formula & space group & case & functional & remark & energy relative to the ferromagnetic start [meV per Cr atom] \\
\hline
spinel CdCr2S4 & Fd-3m & no spin & DFT (PBE) & doubtful: it includes the strain energy of another functional's geometry & 1362 \\
CrNbS$_4$ & No. 65 & NM calculation & DFT (PBE) & doubtful: it includes the strain energy of another functional's geometry & 592.4 \\
BaCaCr2O6 & P4/mmm & spins alternating (001) planes & DFT (PBE) & doubtful: it includes the strain energy of another functional's geometry & -76.40 \\
TaCrN$_2$ & No. 156 & NM calculation & WC & doubtful: it includes the strain energy of another functional's geometry & 68.97 \\
spinel CdCr$_2$O$_4$ & - & NM calculation & PBE+U & doubtful: it includes the strain energy of another functional's geometry & 3774 \\
Ta$_3$NbCr$_2$N$_6$ & No. 6 & collinear AFM, moments changing sign from one (001) plane to the next & r2SCAN meta-GGA & doubtful: it includes the strain energy of another functional's geometry & 4.00 \\
CrF$_3$ & No. 167 & NM calculation & HSE06 hybrid DFT & doubtful: it includes the strain energy of another functional's geometry & 3864 \\
CrS$_2$ & No. 227 & NM calculation & DFT (PBE) & doubtful: it includes the strain energy of another functional's geometry & 456.9 \\
CaCrCl$_5$ & No. 15 & collinear AFM, moments changing sign from one (001) plane to the next & RPBE+U & doubtful: it includes the strain energy of another functional's geometry & 8.32 \\
CuAl2-type CrSb2 & I4/mcm & no spin & DFT-LDA & doubtful: it includes the strain energy of another functional's geometry & 199.8 \\
Hf2NbCr2C5 & R3m & no spin & DFT (PBEsol) & doubtful: it includes the strain energy of another functional's geometry & 47.23 \\
MgCr$_4$O$_8$ & No. 216 & NM calculation & DFT (PBEsol) & doubtful: it includes the strain energy of another functional's geometry & 507.6 \\